Hf2Ca3Se7 (I4/mmm) | BLYP (remark: doubtful: it includes the strain energy of another functional's geometry) | formation energy -1.53 eV/atom
Sc2O (P-3m1) | SCAN+rVV10 | formation energy -2.17 eV/atom
Ta3SiC (Cmcm) | r²SCAN-L (remark: doubtful: it includes the strain energy of another functional's geometry) | formation energy -0.61 eV/atom
Ti3Nb2C4 (C2/m) | PET-OMat-S (machine-learned potential) | formation energy -0.77 eV/atom